DFT results

formula; case; theory; remark; result
amorphous In-Ga-Zn oxide (In:Ga:Zn = 4:2:3); "O atom (bonded to 3 In; 2.53 Å from the defect) at interstitial H (charge +1; as a hydroxyl; nearest metals In at 2.6 Å, In at 2.6 Å, In at 2.7 Å, Ga at 2.8 Å and In at 3.0 Å)"; LAK on r2SCAN geometries; "such values missed their lab check; a learned potential made the glass"; C_Q(¹⁷O) 5.34 MHz
amorphous InGaZnO4 (cooled at 270 K/ps); "O atom (bonded to 2 In and 1 Ga; 2.31 Å from the defect) at interstitial H (charge -1; as a hydroxyl; nearest metals Ga at 2.3 Å, Ga at 2.8 Å, In at 3.3 Å, In at 3.3 Å and In at 3.6 Å)"; HSE06 on r2SCAN geometries; "such values missed their lab check; a learned potential made the glass; metals trap two of the electrons, and in HSE06 such forms are almost never as stable as charge +1; the sign means little, as η is near 1"; C_Q(¹⁷O) 4.55 MHz
a-InGaZnO (In:Ga:Zn = 4:1:1); O atom (bonded to 3 In at 2.06 to 2.13 Å), sample 1, generated by quenching, no defect introduced; HSE06 on r2SCAN geometries; "such values missed their lab check; a learned potential made the glass"; C_Q(¹⁷O) 4.33 MHz
a-InGaZnO (In:Ga:Zn = 10:1:1); O atom (bonded to 2 In and 1 Ga at 1.83 to 2.13 Å) (the lower in coupling of 2 such), sample 1, generated by quenching, no defect introduced; HSE06 on r2SCAN geometries; "such values missed their lab check; a learned potential made the glass; the sign means little, as η is near 1"; C_Q(¹⁷O) -4.19 MHz
a-InGaZnO (In:Ga:Zn = 2:1:1); O atom (bonded to 1 In and 2 Ga at 1.87 to 2.10 Å), sample 1, generated by quenching, no defect introduced; HSE06 on r2SCAN geometries; "such values missed their lab check; a learned potential made the glass"; C_Q(¹⁷O) 4.21 MHz
amorphous gallium zinc oxide with an atomic Ga:Zn ratio of 5:1; O atom (bonded to 1 Ga and 2 Zn at 1.80 to 1.97 Å), sample 1, generated by quenching, no defect introduced; LAK on r2SCAN geometries; "such values missed their lab check; a learned potential made the glass"; C_Q(¹⁷O) 4.31 MHz
a-InGaZnO (In:Ga:Zn = 1:1:2); "O atom (bonded to 1 In, 1 Ga and 1 Zn; 3.12 Å from the defect) at interstitial H (charge +1; as a hydroxyl; nearest metals Zn at 2.3 Å, Ga at 2.4 Å, Ga at 2.7 Å, Zn at 2.9 Å and Zn at 3.1 Å)"; LAK on r2SCAN geometries; "such values missed their lab check; a learned potential made the glass; includes a lasting rearrangement of the glass"; C_Q(¹⁷O) 3.84 MHz
amorphous In-Ga-Zn oxide (In:Ga:Zn = 1:3:2); "O atom (bonded to 3 Ga; to 3 Ga and 1 Zn without the defect; 3.94 Å from the defect) at interstitial H (charge -1; as H on metal; nearest metals Zn at 1.9 Å, In at 1.9 Å, Ga at 2.6 Å, In at 2.8 Å and Zn at 2.8 Å)"; LAK on r2SCAN geometries; "such values missed their lab check; a learned potential made the glass; usually not the lowest form at this charge; includes a lasting rearrangement of the glass"; C_Q(¹⁷O) 4.53 MHz
a-InGaZnO (In:Ga:Zn = 3:2:1); O atom (bonded to 2 In, 1 Ga and 1 Zn at 1.99 to 2.26 Å), sample 1, generated by quenching, no defect introduced; HSE06 on r2SCAN geometries; "such values missed their lab check; a learned potential made the glass"; C_Q(¹⁷O) 2.23 MHz
a-InGaZnO (In:Ga:Zn = 1:2:1); "O atom (bonded to 3 Ga; 3.48 Å from the defect) at interstitial H (charge -1; as H on metal; nearest metals Ga at 1.7 Å, Zn at 1.7 Å, Ga at 2.5 Å, Zn at 2.7 Å and Ga at 3.0 Å)"; r2SCAN; "such values missed their lab check; a learned potential made the glass; usually not the lowest form at this charge; includes a lasting rearrangement of the glass"; "C_Q(¹⁷O) 5.22 MHz; quadrupole asymmetry parameter η 0.46"
a-InGaZnO (In:Ga:Zn = 3:1:2); "O atom (bonded to 2 In, 1 Ga and 1 Zn; 3.60 Å from the defect) at an O vacancy (charge 0; the missing O was bonded to 1 In, 1 Ga and 2 Zn; nearest metals Ga at 1.8 Å, Zn at 1.9 Å, Zn at 2.4 Å, In at 2.5 Å and In at 3.4 Å)"; HSE06 on r2SCAN geometries; "such values missed their lab check; a learned potential made the glass"; C_Q(¹⁷O) 1.02 MHz
amorphous indium zinc oxide with an atomic In:Zn ratio of 1:1; "O atom (bonded to 3 In and 1 Zn; 3.09 Å from the defect) at an O vacancy holding one H (charge +1; as H on metal; the missing O was bonded to 3 In and 1 Zn; nearest metals Zn at 2.0 Å, In at 2.2 Å, In at 2.2 Å, In at 2.7 Å and Zn at 3.3 Å)"; HSE06 on r2SCAN geometries; "such values missed their lab check; a learned potential made the glass"; C_Q(¹⁷O) 3.76 MHz
amorphous indium zinc oxide with an atomic In:Zn ratio of 1:3; "O atom (bonded to 2 In and 2 Zn; 3.41 Å from the defect) at interstitial H (charge -1; as H on metal; nearest metals Zn at 1.7 Å, In at 1.9 Å, Zn at 2.6 Å, Zn at 2.8 Å and Zn at 3.2 Å)"; HSE06 on r2SCAN geometries; "such values missed their lab check; a learned potential made the glass; usually not the lowest form at this charge"; C_Q(¹⁷O) 2.28 MHz
amorphous In-Ga-Zn oxide (In:Ga:Zn = 5:1:3); O atom (bonded to 2 In, 1 Ga and 1 Zn at 1.83 to 2.40 Å), defect-free, quenched sample 1; r2SCAN; "such values missed their lab check; a learned potential made the glass"; "C_Q(¹⁷O) 1.77 MHz; quadrupole asymmetry parameter η 0.86"
a-InGaZnO (In:Ga:Zn = 2:1:2); O atom (bonded to 3 In and 1 Zn at 1.95 to 2.64 Å), sample 4, generated by quenching, no defect introduced; HSE06 on r2SCAN geometries; "such values missed their lab check; a learned potential made the glass"; C_Q(¹⁷O) 2.94 MHz
a-InGaZnO (In:Ga:Zn = 3:1:1); "O atom (bonded to 2 In and 2 Zn; 3.58 Å from the defect) at an O vacancy (charge 0; the missing O was bonded to 1 In and 3 Zn; nearest metals In at 1.2 Å, Zn at 2.0 Å, Zn at 2.4 Å, Zn at 2.8 Å and Zn at 3.3 Å)"; HSE06 on r2SCAN geometries; "such values missed their lab check; a learned potential made the glass"; C_Q(¹⁷O) -1.88 MHz
amorphous gallium zinc oxide with an atomic Ga:Zn ratio of 1:1; "O atom (bonded to 1 Ga and 3 Zn; 3.06 Å from the defect) at an O vacancy holding one H (charge +1; as H on metal; the missing O was bonded to 2 Ga and 2 Zn; nearest metals Zn at 1.6 Å, Zn at 1.9 Å, Ga at 3.1 Å, Zn at 3.1 Å and Ga at 3.2 Å)"; r2SCAN; "such values missed their lab check; a learned potential made the glass; includes a lasting rearrangement of the glass; the sign means little, as η is near 1"; "C_Q(¹⁷O) -1.88 MHz; quadrupole asymmetry parameter η 1"